DFT results

Calculations on solid Zn(tmeda)(C3H9SSi)2 (C3H9SSi has SMILES C[Si](C)(C)[S-]) (type: molecular crystal, space group: C2/c, Z (primitive): 6, model: ordered (actual crystal disordered)) with PBE0-D4//rev-vdW-DF2 (remark: the same calculation in rev-vdW-DF2 missed its lab check on differences between like compounds) yield an E_sub (no ZPE or thermal corrections) of 124.3 kJ/mol, a heat of sublimation at 298 K (approximated as static energy − 2RT) of 119.3 kJ/mol and a D4 dispersion contribution to the static sublimation energy of 122.6 kJ/mol.
Calculations on the gas-phase reaction GeH4 → GeH2 + H2 with transition-state theory on CCSD(T)//PBE0-D3(BJ) (remark: not checked against measurements) yield a base-10 logarithm of the high-pressure limiting rate constant (in s⁻¹) at 200 °C of -8.5, a base-10 logarithm of the high-pressure limiting rate constant (in s⁻¹) at 300 °C of -4.5 and a base-10 logarithm of the high-pressure limiting rate constant (in s⁻¹) at 400 °C of -1.6.
Calculations on the Mo_W–V_Se center in 2H-WSe2 (2H polytype, at the measured lattice, charge 0, atom: W with 5 Se at 2.49 to 2.53 Å and 1 Mo at 3.09 Å, 2.5 Å from the defect) with r²SCAN ΔSCF (remark: such values missed their lab check, which had only other elements) yield a W 4f core-level shift relative to the perfect crystal of -0.01 eV, a W 4f BE shift due to initial-state effects, relative to the perfect lattice of 0.05 eV and a final-state contribution to the W 4f core-level shift relative to the perfect crystal of -0.06 eV.
With rev-vdW-DF2, we obtain for the reaction CH3CHC(O)CHC* + O* → CH2CHC(O)CHC* + OH* on the Ru(0001) surface (remark: this method missed its lab check) an activation barrier with respect to the separately adsorbed reactants of 1.46 eV.
With r²SCAN+rVV10//rev-vdW-DF2, we obtain for the reaction BH3* + Cl* → BH2* + HCl* on Ir(111) (remark: the same calculation in rev-vdW-DF2 missed its lab check; only an estimate, as no saddle converged; the top lies below the separated reactants or products) an activation barrier with respect to the separately adsorbed reactants of 1.32 eV.
With LDA, we obtain for Hf0.5Zr0.5O2 (polar orthorhombic Pca2₁) doped with Dy on 6.25% of the cation sublattice and charge-balanced by vacancies on 1.56% of O sites (no applied stress, random alloy modelled by one Hf15Zr15Dy2O63 SQS, single-domain, axis convention: 1 the longest axis, 3 parallel to P on the fluorite-referenced branch) (remark: not checked against measurements) a C11 of 394 GPa, a C22 of 388 GPa, a C33 of 377 GPa, a C23 of 133 GPa, a C13 of 133 GPa and a C12 of 166 GPa.
With rev-vdW-DF2, we obtain for Al(N(CH3)2)2* + ScI3* → Al(N(CH3)2)2I* + ScI2* on the Al/Sc-terminated Al3Sc(111) surface (remark: this method missed its lab check) an activation barrier with respect to the separately adsorbed reactants of 0.92 eV.
With HSE06, we obtain for near-interfacial O_i defect in an a-HfO2/a-SiO2 stack (1.8 Å into the amorphous HfO2 from interface 2, bonded to 4 Hf at charge +2, bonded to 2 Hf + 1 Si at charge -2) (remark: one site in one model; a metastable level; includes a wider rearrangement of the stack; the defect moves or rebonds away from this site; not converged with the cell's size; this method missed its lab check; includes rebonding) a vertical charge transition level above the VBM of amorphous HfO2 (charge +1 → 0) of 3.05 eV, a relaxation energy after the vertical transition from charge +1 to 0 of 2.09 eV and a configuration-coordinate difference ΔQ between the +1 and 0 charge states of 9.1 amu^½ Å.
With rev-vdW-DF2, we obtain for the elementary step O2* → 2O* on Rh(111) in the presence of 3.0 CH2CHCH2* per nm² (1.01 nm² surface supercell) (remark: not checked against measurements) a ΔE of reaction with adsorbates at infinite separation of -2.57 eV.
With RPBE//r²SCAN+rVV10, we obtain for the etch step (*O)2SiF2 + HF(g) + NH3(g) → (*O)SiF3 + *OH + NH3(g) (HF breaking the Si-O back bond, with NH3 as the proton's relay) on a-SiO2 (4.1 F/nm²) (site: Si, initial bonds: F 1.56 Å, F 1.58 Å, O 1.60 Å, O 1.61 Å, bond broken: 1.61 Å, cell area: 1.45 nm²) (remark: r2SCAN+rVV10 missed its lab check on barriers; a barrierless path may exist; a higher saddle may lie on the way; a lower adsorbed state, with the proton already passed, may exist; one patch of a glass that a learned potential made; one site of one small amorphous model; the saddle covers only a later part of the step; the surface is metastable, as it has a lower form) a ΔE‡ relative to the adsorbed reactants of -0.06 eV and an effective barrier (largest energy rise from an earlier to a later state along the pathway, including desorption) of 0.39 eV.
With r²SCAN+rVV10, we obtain for wurtzite AlN with O on 6.25% of the anion sites and compensating vacancies on 2.08% of the cation sites ((0001) film at +1% biaxial strain, Al47N45O3 cell) a mean Bader net atomic charge on aluminum of 2.50 e, a mean Bader net atomic charge on nitrogen of -2.50 e and a mean Bader net atomic charge on oxygen of -1.75 e.
Calculations on gaseous [CuH]2 (name: copper monohydride dimer) with binary-encounter-Bethe (BEB) theory on Hartree-Fock orbitals with an ωB97M-V threshold (remark: not checked against measurements; its ionization threshold is unsure; Hartree-Fock's electronic state may differ from DFT's) yield a σ_ion (total, electron impact, 10 eV) of 0.322 Å², a σ_ion (total, electron impact, 12 eV) of 0.738 Å², a σ_ion (total, electron impact, 15 eV) of 1.50 Å², a σ_ion (total, electron impact, 20 eV) of 2.90 Å², a σ_ion (total, electron impact, 30 eV) of 4.77 Å² and a σ_ion (total, electron impact, 50 eV) of 6.46 Å².
Calculations on the V_O–H_i center in baddeleyite (ZrO2) (charge -2, spin 1/2, on the O site with 4 Zr at a mean 2.21 Å, about C1 symmetry, nucleus: Zr with 6 O at 2.08 to 2.27 Å, 3.44 Å from the atom with the most spin) with r²SCAN on HSE06 geometries (remark: not checked against measurements) yield a ⁹¹Zr quadrupole coupling constant C_Q of -38.9 MHz.
Calculations on the gas-phase reaction ScCp2(nPr) → ScCp2 + nPr with PBE0-D3(BJ) (remark: not checked against measurements) yield a bond dissociation enthalpy (BDE) at 298 K of 239.0 kJ/mol and a reaction entropy at 298 K and 1 bar of 217 J/(mol K).
With r2SCAN, we obtain for silver in place of an copper atom in amorphous Cu50Zr50 (arithmetic mean over sites) (remark: not checked against measurements; a learned potential made the glass) an E_sub with μ_Ag and μ_Cu set to the bulk elements of 0.58 eV.
Calculations on the reaction 1/2 F2(g) → F(surface) on F/Al(110) with 1.1 F atoms nm⁻² adsorbed on the originally clean surface (surface unit cell of 0.90 nm²) with rev-vdW-DF2//r²SCAN+rVV10 (remark: r2SCAN+rVV10 missed its lab check) yield an average reaction energy from zero to this coverage of -4.34 eV.